Calculated properties

We ran HSE03 on the (010) face of Rb4IrO4 (C2/m, no. 12) (6.5-Å-thick slab) and found that its electron affinity χ is 0.70 eV.
We ran PET-MAD-S 1.6 (machine-learned potential) on Ge substituting for Ga in Ta4GaTe4Se4 (F-43m) (1 in 4) and found that its ΔE_sub is 0.91 eV.
When the neutral point defect v_{Sr} in SrRh2Sn2 (P4/nmm, no. 129) (30-site supercell) is calculated with DFT-PBEsol, the D(E) averaged from about 0.4 eV below to about 0.4 eV above E_F is 0.541 states/eV per atom.
When C substituting for N (next to 5 Hf and 1 Ti) in Hf2TiN2 (C2/m) (1 in 12) is calculated with DFT-HSE06, the D(E) averaged from about 0.4 eV below to about 0.4 eV above E_F is 0.303 states/eV per atom.
When the (001) surface of RhBi2 (P21/c) (12.3 Å film) is calculated with DFT-r2SCAN, the work function is 4.30 eV.
We ran r2SCAN+rVV10 on the point defect Zr_{Nb} in 1T-NbSe2 (11.1% Zr doping) and found that its D(E) averaged from about 0.4 eV below to about 0.4 eV above E_F is 0.524 states/eV per atom.
When CaIn2S4 (I422) is calculated with DD-RSH-CAM, the calculated electronic band gap is 3.43 eV. Experiment gives CaIn2S4 (Fd-3m) an optical gap of 2.03 eV (powder, direct, hydrothermal microspheres, UV-Vis DRS Tauc plot).
We ran DFT-r2SCAN on InGa3Al3Sb7 (Imm2, no. 44) and found that its lattice parameter a is 4.393 Å, its b-axis lattice constant is 4.395 Å and its lattice constant c is 43.47 Å.